First-principles data

Ag₆VF₁₂ (#148), (213̄1) face by r2SCAN => work function 6.29 eV
Tb2W2C3 (C2/m), (001) surface by r2SCAN => work function 4.45 eV
Hf₃Nb₂Ga₃ (#193), (213̄1) face by r2SCAN => work function 4.13 eV
TiNb₂C₂ (#166), (011̄8) face by r2SCAN => work function 3.71 eV
Ti₂TaSn (#225), (3 3 1) face by r2SCAN => work function 4.06 eV
Rb₂Au₅In₃ (#12), (0 1 1) face by r2SCAN => work function 3.30 eV
GdPdZn (#62), (1 0 1) face by r2SCAN => work function 3.24 eV
MnCo₂Ga₄ (#166), (011̄5) face by r2SCAN => work function 4.56 eV
Sm4AlSe2 (Cmcm), (011) surface by r2SCAN+rVV10 => work function 2.82 eV
Mg₂RhCu₃ (#166), (112̄3) face by r2SCAN => work function 4.11 eV
NbTe₄ (#124), (2 1 0) face by r2SCAN+rVV10 => work function 4.21 eV
TiV₅ (#12), (3 1 1̄) face by r2SCAN => work function 3.67 eV
MnFeAl (P4/nmm), (110) surface by r2SCAN => work function 4.57 eV
Mn3Ga2Al2 (C2/m), (20-3) surface by r2SCAN => work function 4.41 eV
ZrTi2N3 (Immm), (010) surface by r2SCAN => work function 2.53 eV
Ru₂Si (#62), (0 0 1) face by r2SCAN => work function 4.62 eV